Ni2Al3 (space group P-3m1) was studied in r²SCAN (remark: not checked against measurements), where its bulk ballistic conductance per unit area along [2-1-10] at 300 K equals 0.569 ×10¹⁵ S/m².

Within r2SCAN on rescaled PBEsol geometries, Ni (space group Fm-3m, cubic) (remark: not checked against measurements) is found to have a bulk ballistic conductance per unit area along [100] at 300 K of 1.68 ×10¹⁵ S/m².